DFT results

With optB88-vdW//rev-vdW-DF2, we obtain for the reaction Ni(tmeda)(CH3)Cl* + H* → Ni(tmeda)Cl* + CH4* on Al/Ni-terminated NiAl(110) (tmeda: tetramethylethylenediamine) (remark: the same calculation in rev-vdW-DF2 missed its lab check; a bond is so stretched that an adsorbate may be little more than its pieces; a lower minimum lies just before the saddle; the top lies below the separated reactants or products) an Ea relative to separately adsorbed reactants of -0.12 eV.